We ran hybrid DFT (HSE06) on aluminum replacing titanium in rutile TiO2 (charge 0, spin 1/2, about C1 symmetry, nucleus: O with 2 Ti at 1.89 to 1.98 Å and 1 Al at 1.94 Å, 2.69 Å from the atom with the most spin) and found that its principal ¹⁷O hyperfine value (smallest in size) is -1.34 MHz, its principal ¹⁷O hyperfine value (middle in size) is -1.58 MHz, its principal ¹⁷O hyperfine value (largest in size) is -15.4 MHz and its core-polarization part of the isotropic ¹⁷O hyperfine coupling is 3.74 MHz. We ran PBE0-D3(BJ)//ωB97X-D3(BJ) on the gas-phase EI fragmentation pathway TaF2(NH2) + e⁻ → [TaF2]⁺ + NH2 + 2e⁻ (remark: not checked against measurements) and found that its thermochemical threshold energy at 0 K is 12.42 eV. When the reaction H2* → 2 H* on Si-terminated NiSi2(111) is calculated with harmonic transition-state theory on optB88-vdW//rev-vdW-DF2 (remark: the same calculation in rev-vdW-DF2 missed its lab check on barriers), the log10 of the forward rate constant in s⁻¹ (200 °C) is 1.5, the log10 of the forward rate constant in s⁻¹ (300 °C) is 2.8, the log10 of the forward rate constant in s⁻¹ (400 °C) is 3.7, the log10 of the backward rate constant in s⁻¹ (300 °C, per site at unit coverages) is 1.9 and the log10 of the reaction probability per collision from the gas (300 °C) is -8.3. We ran HSE06 on r2SCAN+rVV10 geometries on gallium-doped tetragonal Hf0.5Zr0.5O2 (space group P42/nmc) with Ga on 12.5% of its cation sites and compensating vacancies on 3.12% of its O sites (εxx = εyy = 0% referred to the polar phase's (111) plane, this phase's own lowest-energy orientation, one SQS realization, Hf14Zr14Ga4O62) (remark: not checked against measurements; the tetragonal cell is distorted, and is tetragonal only on average) and found that its calculated band gap (counting any defect levels) is 5.38 eV. When the gas-phase dissociative ionization e⁻ + GeH2Ph → GeHPh⁺ + H + 2 e⁻ is calculated with PBE0-D3(BJ)//ωB97X-D3(BJ) (remark: not checked against measurements), the thermochemical threshold energy at 0 K is 10.18 eV. When an O atom (bonded to C, and to Al and Ru of the surface) of intact adsorbed EtCOOH on clean (110)-oriented RuAl surface (1.00 nm⁻² coverage) is calculated with r2SCAN ΔSCF on r2SCAN+rVV10 geometries (remark: not checked against measurements), the core-level O 1s binding-energy shift (relative to O bonded to C in gaseous EtCOOH, after adding the adsorbate-free surface's work function) is -1.95 eV, the initial-state part of the O 1s shift (relative to O bonded to C in gaseous EtCOOH, after adding the adsorbate-free surface's work function) is 1.97 eV and the final-state (screening) part of the O 1s shift (relative to O bonded to C in gaseous EtCOOH, after adding the adsorbate-free surface's work function) is -3.92 eV. We ran DFT-PBEsol on iron replacing silicon in orthorhombic NiSi in Pnma, orthorhombic (remark: not checked against measurements) and found that its formation energy relative to that of Fe's most stable site (extreme Ni-rich limit, where a native defect costs no energy) is 0.63 eV, its formation energy relative to that of Fe's most stable site (extreme Si-rich limit, where a native defect costs no energy) is 4.75 eV and its formation energy relative to that of Fe's most stable site (chemical potentials midway between their two extremes) is 2.69 eV. We ran r2SCAN+rVV10 on NbCl5 on fluorinated α-Al2O3(0001), bridging F density 15.3 × 10¹⁴ cm⁻² (0.73 intact molecules per nm²) and found that its deformation energy of the surface is 0.00 eV, its deformation energy of the adsorbate is 0.08 eV, its interaction energy of the deformed adsorbate and surface is -0.47 eV, its nonlocal dispersion term of the adsorption energy is -0.37 eV, its zero-point energy change on adsorption is 0.01 eV and its highest harmonic wavenumber of the adsorbate is 452 cm-1. When one triplet O2 molecule in hydrogenated amorphous silicon carbonitride (SiCN:H) with 39% H (modelled as Si36N22C28H54) (at one cell's bottleneck, centred 2.04 Å from the nearest atom of the undisturbed glass, closest contact O to H 2.20 Å) is calculated with transition-state theory on r2SCAN+rVV10 (remark: not checked against measurements; the glass is a bond-switching model; the search can miss sites where the gas takes an electron or reacts; uncertain by an order of magnitude or more; a real film may be far more permeable), the log10 of the permeability in mol/(m s Pa) (that cell's, dilute gas, 25 °C) is -19.1, the log10 of the permeability in mol/(m s Pa) (that cell's, dilute gas, 200 °C) is -17.5 and the log10 of the permeability in mol/(m s Pa) (that cell's, dilute gas, 400 °C) is -16.6. When the decomposition of surface-bound Al(CH3)Br2 to surface-bound Al(CH3)Br and bromine adatom on Mo(110) is calculated with harmonic transition-state theory on optB88-vdW//rev-vdW-DF2 (remark: the same calculation in rev-vdW-DF2 missed its lab check on barriers; a bond is so stretched that an adsorbate may be little more than its pieces; no saddle, as the path falls straight to the products; a reactant or product has no intact minimum; further bonds break past the saddle), the log10 of the backward rate constant in s⁻¹ (300 °C, per site at unit coverages) is 5.8. When gaseous Ge(OEt)3 (name: triethoxogermanium) is calculated with binary-encounter-Bethe (BEB) theory on Hartree-Fock orbitals with an ωB97M-V threshold (remark: not checked against measurements), the electron-impact ionization rate coefficient (Maxwellian electrons, kT = 2 eV) is 3.7e-16 m³/s, the electron-impact ionization rate coefficient (Maxwellian electrons, kT = 3 eV) is 3.2e-15 m³/s, the electron-impact ionization rate coefficient (Maxwellian electrons, kT = 5 eV) is 2.3e-14 m³/s and the electron-impact ionization rate coefficient (Maxwellian electrons, kT = 10 eV) is 1.4e-13 m³/s. We ran DFT (r2SCAN) on dissolved Zn in hexagonal TaSi2 in P6222, hexagonal (element-rich limits at μi = μi(pure element) or where a vacancy formation energy reaches zero, other compounds neglected) (remark: this method missed its lab check) and found that its equilibrium activation energy of diffusion by Si vacancies, from its most stable site (Ta-rich) is 2.18 eV and its equilibrium activation energy of diffusion by Si vacancies, from its most stable site (Si-rich) is 2.87 eV. We ran B2GP-PLYP-D3(BJ)//ωB97X-D3(BJ) on the electron-induced dipolar dissociation of gaseous BClI into I⁻ and BCl⁺ (remark: not checked against measurements) and found that its thermochemical threshold energy at 0 K is 8.79 eV. When an In atom (bonded to 6 O; to 5 O without the defect; 3.20 Å from the defect) at interstitial H (charge +1; as a hydroxyl; nearest metals Zn at 2.5 Å, In at 2.6 Å, In at 2.7 Å, In at 2.9 Å and In at 3.2 Å) in amorphous phase of In-Ga-Zn-O with 2:1:1 cation stoichiometry is calculated with LAK on r2SCAN geometries (remark: such values missed their lab check, which had only other elements; a learned potential made the glass), the quadrupole coupling C_Q of ¹¹⁵In is -304 MHz. When an isolated Cu atom on Ru(0001) precovered with 1/4 monolayer of O is calculated with DFT-PBEsol (remark: the same calculation in r2SCAN+rVV10 missed its lab check on metal adatoms; the added element's arrangement is assumed), the adsorption energy from the free atom (negative if bound) is -3.151 eV. We ran ωB97M-V/SMD//B3LYP-D4 on HF-induced splitting of SiH(GeH3)F-GeH3 (SiGe model cluster) at its Si–Ge bond under aqueous conditions (3 added explicit waters, c(etchant) = 1 mol/L, along the associative path) (remark: this method missed its lab check) and found that its Gibbs energy of the reactant complex relative to the separated reactants (25 °C) is 27.2 kJ/mol, its Gibbs energy of the first transition state relative to the separated reactants (Si-F forms and H transfer, 25 °C) is 28.0 kJ/mol, its Gibbs energy of the first intermediate relative to the separated reactants (adduct, 25 °C) is 23.4 kJ/mol, its Gibbs energy of the second transition state relative to the separated reactants (Si-Ge breaks, 25 °C) is 72.8 kJ/mol, its Gibbs energy of the second intermediate relative to the separated reactants (with the bond broken and a new group on the center, 25 °C) is 55.5 kJ/mol and its Gibbs energy of the third transition state relative to the separated reactants (H transfer, 25 °C) is 78.6 kJ/mol. When the gas-phase reaction InMe2(NiPr2) → InHMe2 + iPrN=CMe2 is calculated with transition-state theory on PBE0-D3(BJ) (remark: not checked against measurements), the log10 of the high-pressure rate constant in s⁻¹ (200 °C) is -0.3, the log10 of the high-pressure rate constant in s⁻¹ (300 °C) is 2.1 and the log10 of the high-pressure rate constant in s⁻¹ (400 °C) is 3.8. When the dissociative attachment of a free electron to LaCl3(NH3) (gas phase, products LaCl2(NH3)⁻ and Cl) is calculated with CCSD(T)//ωB97X-D3(BJ) (remark: not checked against measurements), the thermochemical threshold energy at 0 K is 4.49 eV. We ran harmonic transition-state theory on RPBE//rev-vdW-DF2 on the surface reaction Ti(CH3CH(CH2)CH3)F3(ads) → TiF3(ads) + CH3CH(CH2)CH3(ads) on Al-terminated Al3Ti(110) (remark: the saddle has no imaginary mode on a rigid slab; the program warned about an electronic state) and found that its log10 of the forward rate constant in s⁻¹ (200 °C) is 4.7, its log10 of the forward rate constant in s⁻¹ (300 °C) is 6.2, its log10 of the forward rate constant in s⁻¹ (400 °C) is 7.2 and its log10 of the backward rate constant in s⁻¹ (300 °C, per site at unit coverages) is 8.0. We ran HSE06 on r2SCAN geometries on an O vacancy (charge +1; the missing O was bonded to 3 In; nearest metals In at 1.8 Å, In at 2.3 Å, In at 3.4 Å, In at 3.6 Å and In at 3.7 Å) in In-Zn-O in the amorphous phase (In:Zn at. ratio 2:1) (remark: not checked against measurements; a learned potential made the glass; it may ionize in a larger cell; this form is never the stable one in HSE06) and found that its standard deviation of the whole ESR pattern from In, Ga and H hyperfine splittings is 401.8 mT, its standard deviation of the whole ESR pattern from In, Ga and H hyperfine splittings (without the nucleus that adds most) is 76.2 mT and its participation ratio of the spin (as a share of a cell of about 170 atoms) is 0.042. When wz-GaN:Be,Ti with 4.17% Be and 4.17% Ti as percentages of all cation sites (zero stress, single Ga44Be2Ti2N48 SQS, monodomain state) is calculated with r2SCAN+rVV10 (remark: not checked against measurements), the piezoelectric constant e33 is 0.77 C/m², the piezoelectric constant e31 is -0.39 C/m², the piezoelectric constant e15 is -0.26 C/m² and the piezoelectric constant e31,f of a clamped film is -0.59 C/m². We ran ωB97X-D3(BJ) on gaseous Ru(CO)2 (name: dicarbonylruthenium) and found that its Hirshfeld charge on the Ru atom is 0.25 e and its Hirshfeld charge on each carbonyl ligand is -0.13 e. When the gas-phase reaction Ba(OtBu)2 → Ba(OH)(OtBu) + Me2C=CH2 is calculated with PBE0-D3(BJ) (remark: not checked against measurements), the reaction enthalpy at 298 K is 71.1 kJ/mol and the reaction entropy at 298 K and 1 bar is 174 J/(mol K). When Al(NMe2)3 adsorbed on amorphous SiO2 with 4.1 OH per nm² (coverage 0.69 per nm², reacted: AlC6H20N3 (with H2 from the surface, on O)) is calculated with ωB97M-V//r2SCAN+rVV10 (remark: the same calculation in r2SCAN+rVV10 missed its lab check; one small patch, and a learned potential made the glass; counts from the monomer, though the vapour can be largely dimers; the surface is metastable, as it has a lower form; other products may be lower), the reactive adsorption energy from the gas (negative if exothermic) is -3.63 eV. When initially bare amorphous HfO2, after adsorbing 15.1 HCl per nm² (1.20 nm² cell) is calculated with r2SCAN+rVV10 (remark: a rebuilt layer, which a real surface needn't reach; from a provisional projection; one patch of a glass that a learned potential made), the mean H-O ICOHP (added H bonded to 1 O) is -8.89 eV and the mean H-O bond order ICOBI (added H bonded to 1 O) is 0.71. When an O atom (bonded to 2 Ga and 1 Zn; 2.70 Å from the defect) at an O vacancy holding one H (charge +1; as H on metal; the missing O was bonded to 2 In, 1 Ga and 1 Zn; nearest metals In at 2.0 Å, Zn at 2.2 Å, In at 2.8 Å, Ga at 3.3 Å and Ga at 3.5 Å) in amorphous InGaZnO4 (cooled at 270 K/ps) is calculated with DFT (r2SCAN) (remark: not checked against measurements; a learned potential made the glass; includes a lasting rearrangement of the glass; without the cell's charged background, about 0.2 eV higher per unit of positive charge; with the core hole its sign may differ), the initial-state O 1s binding-energy shift (relative to its element's mean in the defect-free film) is 0.10 eV and the initial-state O 1s binding-energy shift (relative to the same atom without the defect) is -0.16 eV. We ran RPBE on germanium replacing cobalt in CaF2-type CoSi2 (remark: not checked against measurements) and found that its isotropic principal value of the elastic dipole (positive if it expands the crystal) is 12.2 eV. When a full inhibitor layer of pyrrole (bound by pyrrole → C4H4N* + ½ H2) on bare Cu(111) (1.48 nm² cell, 4.0 molecules per nm²) is calculated with r2SCAN+rVV10 (remark: this method missed its lab check on layers' densities and losses; the full layer is unfavourable at 200 °C and 100 Pa), the mean reaction energy per molecule is -0.37 eV and the reaction energy of putting back the most weakly held molecule is -0.20 eV. We ran r2SCAN+rVV10 on the etch step (*Si)Si(OH)3 + H2O(g) → *SiH + Si(OH)4(g) (H2O breaking the last Si-Si back bond; once the site has reacted with 2 H2O) on Si0.5Ge0.5(100)-(2×1):H (one H per dimer atom) (Si–O = 1.63/1.64/1.65 Å and Si–Si = 2.36 Å at the reacting Si before scission of its 2.36 Å bond, 1.22 nm² supercell) (remark: not checked against measurements; may include the relief of strain in an etched pit; one random arrangement of the alloy) and found that its reaction energy (from the separated reactants to the separated products) is -1.14 eV, its reaction energy (from the separated reactants to the adsorbed products, before desorption) is -1.58 eV and its desorption energy of the gaseous product is 0.44 eV. We ran optB88-vdW//rev-vdW-DF2 on the reaction SiCl3* → SiCl2* + Cl* on Ni(111) (remark: not checked against measurements) and found that its reaction energy (each species adsorbed separately) is -0.60 eV. We ran DFT (r2SCAN) on interstitial Si in Mo3Si in Pm-3n (remark: not checked against measurements; its lowest form is Si on Mo's site plus Mo interstitial) and found that its effective formation energy (stoichiometric crystal at 300 °C) is 6.46 eV and its binding energy (positive if they attract) (Si on Mo's site and Mo interstitial) is 3.35 eV. When the Ir(CH2CHCH2)* → Ir* + CH2CHCH2* step on aluminum/iridium-terminated IrAl(110) is calculated with RPBE//rev-vdW-DF2 (remark: this method puts whole depositions too far uphill), the reaction energy (each species adsorbed separately) is 0.83 eV.